First-principles data

According to r²SCAN, tetragonal TiAl3 (titanium trialuminide) [No. 139] (tI8 D0₂₂, stretched along [100] under uniaxial stress) has a bond distance r_Ti–Al (bond with the largest elongation, ε_tensile = 12.5%) of 3.051 Å, a bond distance r_Ti–Al (bond with the largest elongation, ε_tensile = 13.1%) of 3.067 Å, a bond distance r_Ti–Al (bond with the largest elongation, ε_tensile = 13.8%) of 3.123 Å and a bond distance r_Ti–Al (bond with the largest elongation, ε_tensile = 15%) of 3.159 Å.